Within AM05, MgZnAl4O8 in F-43m (remark: doubtful: it includes the strain energy of another functional's geometry) is found to have a mixing enthalpy with respect to Fd-3m MgAl2O4 and Fd-3m ZnAl2O4 of -1.752 meV per atom.